Calculated properties

Compound & Case & Theory & Remark & Result \\
\hline
PtS₂ (top)/H-MoTe₂ (bottom) bilayer with antiparallel alignment and AbA BaC stacking & anion positions in capital letters, lowest plane first, strained to remove the lattice mismatch & DFT (LDA) & not checked against measurements & distance from the top atomic plane of the lower layer to the bottom atomic plane of the upper layer 3.035 Å; dipole potential step (upper vacuum relative to lower vacuum) -338.2 mV; ω_shear (rigid layers) 18.7 cm⁻¹; interlayer breathing mode of rigid layers 30.8 cm⁻¹ \\
rhombohedral-stacked MoSe₂ bilayer in the AbA BcB configuration & 2 GPa pressure applied perpendicular to the layers, first letter is the lowest site, anion sites in capitals & DFT (LDA) & not checked against measurements & distance from the top atomic plane of the lower layer to the bottom atomic plane of the upper layer 2.848 Å; dipole potential step (upper vacuum relative to lower vacuum) -96.0 mV; ω_shear (rigid layers) 26.1 cm⁻¹; interlayer breathing mode of rigid layers 41.6 cm⁻¹; K-point splitting of the top two valence bands 110 meV; average electrostatic potential at the top-layer atoms relative to the bottom-layer atoms -90.4 mV \\